Simulation summary

AlCuHg₂S₄ in #82 by r2SCAN+D3(BJ)-ATM -> theoretical lowest direct band-gap energy E_dir 0.540 eV
Li₂NaRbS₂ in #99 by HSE -> theoretical lowest direct band-gap energy E_dir 3.460 eV, hole conductivity effective mass (directional harmonic mean) 1.063 m₀
MgTiRhGa in F-43m by TPSSh -> theoretical lowest direct band-gap energy E_dir 1.758 eV
ordered Ga₀.₅Al₀.₅N in #59, -2% isotropic strain within the (100) plane by r²SCAN -> theoretical lowest direct band-gap energy E_dir 3.070 eV